Simulation summary

crystal	space group	system	method	calculated band gap [eV]
TaO₂I	Cmcm, No. 63	two-dimensional structure, 1 layer	rev-vdW-DF2	0.69